{"formula": "Sr2IrPt3Al4", "sg": "P-4m2", "xc": "DFT (r2SCAN)", "superconducting temperature at other mu star (0.10) [K]": 0.15, "superconducting temperature at other mu star (0.16) [K]": 0.00}
{"formula": "Ba2Ca2P2O", "sg": "I4/mmm", "xc": "r2SCAN+rVV10", "rms displacement along one axis at 0 K (Ba) [Å]": 0.040, "rms displacement along one axis at 0 K (Ca) [Å]": 0.051, "rms displacement along one axis at 0 K (P) [Å]": 0.055, "rms displacement along one axis at 0 K (O) [Å]": 0.060}
{"formula": "rhombohedral GaCdAsS", "sg": "R3m, No. 160", "xc": "r2SCAN + SOC", "remark": "The undoped crystal's own electrons and holes change the coefficient by 10 μV/K or more up to 10¹⁸ per cm³ at 900 K, and the second set's often at heavier doping and lower temperature too. Those values hang on the gap, and on giving electrons and holes the same relaxation time. r2SCAN usually makes a gap too narrow. HSE06 gives these bands a gap of 1.30 eV", "undoped Seebeck coefficient with scattering by density of states (600 K) [μV/K]": -765, "undoped Seebeck coefficient with scattering by density of states (900 K) [μV/K]": -510}
{"formula": "tetragonal OsFeO4", "sg": "I4_1md, No. 109", "case": "at T = 300 K", "xc": "r2SCAN+U", "lattice thermal conductivity [W/(m K)]": 16, "isotopically pure lattice thermal conductivity [W/(m K)]": 17, "lattice thermal conductivity in 100 nm grains [W/(m K)]": 8.9, "lattice thermal diffusivity [mm²/s]": 5.7, "isochoric heat capacity [MJ/(m³ K)]": 2.90, "heat capacity weighted anharmonic linewidth percent of frequency": 1.4}
{"formula": "rhombohedral TiGa2CoO6", "sg": "R3, No. 146", "xc": "r2SCAN+U", "rms displacement at 298 K (Co, c) [Å]": 0.077, "rms displacement at 298 K (Co, perpendicular to c) [Å]": 0.063, "rms displacement at 298 K (Ga, c) [Å]": 0.070, "rms displacement at 298 K (Ga, perpendicular to c) [Å]": 0.064, "rms displacement at 298 K (Ti, c) [Å]": 0.064, "rms displacement at 298 K (Ti, perpendicular to c) [Å]": 0.062}
{"formula": "BaSn(BO3)2", "sg": "R-3", "case": "at 300 K", "xc": "DFT (r2SCAN)", "median speed (heat carriers along the best direction) [km/s]": 2.2, "median lifetime (heat carriers along the best direction) [ps]": 9.9}
{"formula": "SrAg2RhF8", "sg": "P2/m", "xc": "DFT (r2SCAN)", "rms displacement along one axis at 298 K (Ag) [Å]": 0.121, "rms displacement along one axis at 298 K (Sr) [Å]": 0.115, "rms displacement along one axis at 298 K (Rh) [Å]": 0.090, "rms displacement along one axis at 298 K (F) [Å]": 0.128}
{"formula": "alpha-PbF2", "sg": "Pnma, No. 62", "case": "negative charge carriers (e⁻)", "xc": "HSE06 + SOC", "Seebeck coefficient at 900 K (doping 1e+18 per cm³) [μV/K]": -761, "Seebeck coefficient at 900 K (doping 1e+19 per cm³) [μV/K]": -563, "Seebeck coefficient at 900 K (doping 1e+20 per cm³) [μV/K]": -368, "Seebeck coefficient at 900 K (doping 1e+21 per cm³) [μV/K]": -192}